Computed values

At the r²SCANh level, orthorhombic BaTi₄O₉ in Pmmn shows a ΔHf of -3.41 eV/atom. At the Boltzmann equation in r²SCAN, with Mg's mass set to 112.4 level, MgBe2Se3 in Cmc21 (temperature: 300, mass of: Mg, mass: 112.4) shows a directionally averaged κL at 300 K from the r2SCAN phonon BTE with one element's mass altered of 11.30 W/mK, a lattice thermal conductivity along the most conductive direction at 300 K (BTE, r2SCAN, atomic mass of one element changed) of 12.06 W/mK, a lowest directional κL at 300 K (r2SCAN, phonon BTE, mass of one element altered) of 10.26 W/mK, a κ_lat anisotropy ratio (max/min) at 300 K from the r2SCAN phonon BTE with mass substitution on a single element of 1.17, a r2SCAN BTE isotope-pure κph at T = 300 K, averaged over directions, with one element assigned a different mass of 12.03 W/mK and a mean phonon Γ/ω at 300 K (r2SCAN BTE, atomic mass of one species altered) of 0.60 %. According to vdW-DF-cx, tetragonal Ag₂WSe₄ in I4̄2m has an average volume per atom of 25.9 Å3/atom. According to Boltzmann equation in r²SCAN, tetragonal MgAl₂Te₄ in I4̄ has a proportion of κL due to wave-like phonon tunnelling at 300 K (Boltzmann equation, r2SCAN) of 0.68 %, a κL,max/κL,min at 300 K (r2SCAN, BTE) of 1.33, a κ_lat along the lowest-conductivity axis (T = 300 K, BTE, r²SCAN) of 4.92 W/mK, a mean fractional phonon linewidth at T = 300 K from r²SCAN Boltzmann transport calculations of 0.70 % and a r²SCAN-calculated mean κph at 300 K of 5.46 W/mK.